Q: What does a collision-limit estimate on PBE0-D3(BJ) give for the gas-phase reaction SiMe(OMe)3 → Si(OMe)3 + Me (remark: not checked against measurements)?
A: The upper-bound log10 k(p→∞) at 200 °C, with k in s⁻¹ is -25.1, the upper-bound log10 k(p→∞) at 300 °C, with k in s⁻¹ is -17.5 and the upper-bound log10 k(p→∞) at 400 °C, with k in s⁻¹ is -12.3.

Q: What does rev-vdW-DF2 give for the reaction Al(CH3CH(CH2)CH3)Cl2* → Al(CH3CH(CH2)CH3)Cl* + Cl* on Al-terminated RuAl(100) (remark: this method missed its lab check)?
A: The intrinsic activation energy of the surface step, from the adsorbed reactant is 0.51 eV and the E_TS − E(gas-phase reactant) is -1.85 eV.